First-principles data

## In2Ga4AlSb7 (Imm2), Se substituting for Sb (next to 1 Ga and 3 In), 1 in 14
r²SCAN results
cell parameter a: 4.422 Å
b lattice parameter: 31.03 Å
length of lattice vector c: 6.250 Å
average of the 4 shortest interatomic distances from the doping site: 2.724 Å
per-atom volume change ΔV/V$_{0}$: -0.051 %

## WAl$_{2}$O$_{6}$ (#162)
r²SCAN results
cell parameter a: 4.758 Å
length of lattice vector c: 4.279 Å

## PtS$_{4}$F (#2), O incorporated on the F sublattice, 1/4 substitution
rVV10 results
cell parameter a: 5.547 Å
b lattice parameter: 5.666 Å
length of lattice vector c: 8.970 Å
avg. dopant–NN distance: 1.511 Å
per-atom volume change ΔV/V$_{0}$: -4.307 %

## AlGaInSb$_{3}$ (#6), Sn incorporated on the Sb sublattice (next to 2 Al, 1 Ga and 1 In), 1/12 substitution
r²SCAN results
cell parameter a: 7.669 Å
b lattice parameter: 4.435 Å
length of lattice vector c: 10.97 Å
average of the 4 shortest interatomic distances from the doping site: 2.682 Å
per-atom volume change ΔV/V$_{0}$: -0.093 %